amorphous In-Zn oxide (In:Zn = 1:2), O atom (bonded to 1 In and 3 Zn; 3.05 Å from the defect) at an O vacancy (charge 0; the missing O was bonded to 2 In and 1 Zn; nearest metals In at 1.6 Å, Zn at 1.6 Å, In at 2.1 Å, Zn at 2.9 Å and Zn at 3.2 Å)
functional: r²SCAN
remark: such values missed their lab check; a learned potential made the glass
¹⁷O C_Q: -1.95 MHz
quadrupole asymmetry parameter η: 0.81

gaseous Si(CF3)3, name: tris(trifluoromethyl)silicon
functional: G0W0@ωB97X-D3(BJ)//ωB97X-D3(BJ)
remark: not checked against measurements
ionisation energy of occupied level 13, counted from the highest, degenerate levels grouped: 24.4 eV
ionisation energy of occupied level 14, counted from the highest, degenerate levels grouped: 38.6 eV
ionisation energy of occupied level 16, counted from the highest, degenerate levels grouped: 41.1 eV

ligand substitution [Ir(H2O)6]³⁺ + C5H7O2⁻ → [Ir(C5H7O2)(H2O)4]²⁺ + 2 H2O in water, ligand, in any protonation state: acetylacetonate
functional: ωB97M-V/SMD//B3LYP-D4 with 12 explicit outer waters plus a DLPNO-CCSD(T) correction found without them
remark: the same calculation in ωB97M-V/SMD missed its lab check; the method's mean absolute error on like measurements is 2.3 log units
decadic logarithm of the complexation constant at 25 °C: 16.8

cubic boron monoarsenide (F-43m), B-site Ni (Ni_B), net spin 2 μB at charge -1 and 1 μB at charge -2
functional: DD-r²SCAN
remark: from an extrapolated curve; such barriers missed their lab check, and real ones can be far lower
classical electron-capture energy barrier from the crossing of the configuration-coordinate curves, initial charge -1: 0.01 eV